Computed values

compound	symmetry	system	functional	remark	energy of formation [eV]
tetragonal La₂Pt₃Pd₃	P4̄m2	neutral Nᵢ defect, vs. pure elements, 32 atoms/cell	DFT-LDA	-	1.50
Zr3TiO8	I-42m	neutral Ti interstitial, 24-atom cell, from the pure elements	SevenNet-0 (machine-learned potential)	-	1.22
Y3Sc2AlN6	P3m1	neutral Sc-on-Y antisite (site 2 of 3), 36-atom cell, from the pure elements	MACE-MPA-0 (machine-learned potential)	-	-0.54
vacancy-ordered double perovskite rubidium hexachlorostannate	-	neutral v_Sn defect, vs. pure elements, 36 atoms/cell	PBE+D3(BJ)	doubtful: it includes the strain energy of another functional's geometry	8.04
rhombohedral ordered Sc₀.₅In₀.₅N	R3̄m	neutral Sc_In defect, vs. pure elements, 28 atoms/cell	SevenNet-l3i5 (machine-learned potential)	-	-4.47
cubic ordered Sn₀.₇₅Si₀.₂₅C	P4̄3m	neutral v_Si defect, vs. pure elements, 32 atoms/cell	DFT (PBE)	doubtful: it includes the strain energy of another functional's geometry	8.06
trigonal Ge₃As₄	P31c	neutral v_As defect (site 3 of 4), 28-atom simulation cell, Ge-rich chemical potentials	MS2	doubtful: it includes the strain energy of another functional's geometry	1.22
wurtzite AlP	P63mc	neutral F interstitial, 36-atom cell, Al-rich	r2SCAN meta-GGA	-	-1.90
Sn2SiGe7	Cm	neutral Ge vacancy (site 7 of 7), 30-atom cell, from the pure elements	SevenNet-0 (machine-learned potential)	-	1.44
Al4N3P	P-43m	neutral N-on-P antisite, 64-atom cell, from the pure elements	DFT (PBEsol)	-	-3.33
2H-copper gallium oxide	-	neutral Liᵢ defect, vs. pure elements, 32 atoms/cell	DFT (PBE)	doubtful: it includes the strain energy of another functional's geometry	1.17
TiWAl6	C2/m	neutral Al vacancy (next to 8 Al, 3 Ti and 1 W), 24-atom cell, from the pure elements	r2SCAN meta-GGA	-	2.34
monoclinic In₄GaP₄As	Cm	neutral As_P defect (site 1 of 4), vs. pure elements, 30 atoms/cell	PET-MAD-S 1.6 (machine-learned potential)	-	0.04
rhombohedral ordered Ge₀.₅Si₀.₅C	R3m	neutral Cuᵢ defect, vs. pure elements, 28 atoms/cell	DFT (PBE)	-	4.39
YAuCu4	F-43m	neutral Y vacancy, 24-atom cell, from the pure elements	revPBE	doubtful: it includes the strain energy of another functional's geometry	3.25
In4AlAs4Sb	Cm	neutral As vacancy (site 4 of 4), 30-atom cell, from the pure elements	PET-OMat-S (machine-learned potential)	-	2.20
monoclinic TaMo₃S₅Te₃	Pm	neutral Ta_Te defect (site 1 of 3), vs. pure elements, 24 atoms/cell	DFT-LDA	doubtful: it includes the strain energy of another functional's geometry	2.37
willemite-II silicon nitride	-	neutral Liᵢ defect, 28-atom simulation cell, N-rich chemical potentials	SevenNet-0+D3(BJ) (machine-learned potential)	-	1.92
Pb2ZrTiO6	Amm2	neutral O vacancy (next to 2 Zr), 30-atom cell, from the pure elements	DFT (PBEsol)	-	5.13
trigonal Ti₃AlN₄	P3m1	neutral Liᵢ defect, vs. pure elements, 32 atoms/cell	PET-MAD-S 1.6 (machine-learned potential)	-	1.53
trigonal Hf₂SSeTe₂	P3m1	neutral v_Hf defect (3-fold site), vs. pure elements, 24 atoms/cell	PET-MAD-S 1.6 (machine-learned potential)	doubtful: it includes the strain energy of another functional's geometry	4.98
orthorhombic BeGeCTe	I2₁2₁2₁	neutral v_Be defect, biaxially strained by +3% in the (010) plane (ordered-cell indices), supercell of 32 atoms, chemical potentials of the pure elements	DFT-LDA	doubtful: it includes the strain energy of another functional's geometry	1.75
rhombohedral InGa₂AlO₆	R3	neutral v_Ga defect (site 1 of 2), vs. pure elements, 40 atoms/cell	BLYP	doubtful: it includes the strain energy of another functional's geometry	8.13
trigonal InGaAsSb	P3m1	neutral Sb_Ga defect, vs. pure elements, 36 atoms/cell	r2SCAN meta-GGA	doubtful: it includes the strain energy of another functional's geometry	2.07
GaAl3P3As	Pmm2	neutral Ga vacancy, 32-atom cell, from the pure elements	MS2	doubtful: it includes the strain energy of another functional's geometry	4.78
cubic SrTiO3	Pm-3m	neutral Sr vacancy, 40-atom cell, from the pure elements	SevenNet-l3i5+D3(BJ) (machine-learned potential)	-	8.84
hexagonal Ti₄CdAlC₂	P6̄m2	neutral Al_Cd defect, vs. pure elements, 32 atoms/cell	DFT (PBE)	doubtful: it includes the strain energy of another functional's geometry	-0.47
GeSi11	Pmm2	neutral H interstitial, 24-atom cell, Si-rich	MACE-MPA-0 (machine-learned potential)	-	1.04
WMo₂S₆	-	neutral v_S defect in a sheet, vs. pure elements, 36 atoms/cell	DFT (PBEsol)	-	2.97
rhombohedral YSc₃O₆	R3	neutral v_Y defect, vs. pure elements, 40 atoms/cell	DFT (PBEsol)	-	12.51
rock salt hafnium nitride	-	neutral v_N defect, 32-atom simulation cell, N-rich chemical potentials	r2SCAN meta-GGA	doubtful: it includes the strain energy of another functional's geometry	3.54
cubic Co₃NiFe₄	Im3̄m	neutral v_Ni defect, vs. pure elements, 32 atoms/cell	DFT (PBE)	-	1.06